- Sr2SiO4 (Fddd), (001) facet, 16.1 Å thick film: SevenNet-l3i5 (machine-learned potential) surface formation energy 0.69 J/m2
- Pb2MgSSe2 (P3m1), (11-20) facet, 8.2 Å thick film: SCAN+rVV10 (remark: doubtful: it includes the strain energy of another functional's geometry) surface formation energy 0.40 J/m2